First-principles data

1. Nd2Ru2Al2C (space group C2/m): GGA-PBEsol average nearest-neighbor distance at the 2-coordinate Nd site 2.709 Å